crystal	space group	case	functional	result
HfZr3N4(100)	Imm2	film 6.3 angstroms in thickness	r2SCAN	average nearest-neighbour interatomic distance 2.135 Å; film thickness (nucleus to nucleus) 4.673 Å; shortest interatomic distance 2.062 Å
Cu3Au-type TaIr3	-	-	r2SCAN	D(E) averaged from about 0.4 eV below to about 0.4 eV above EF 0.355 states/eV per atom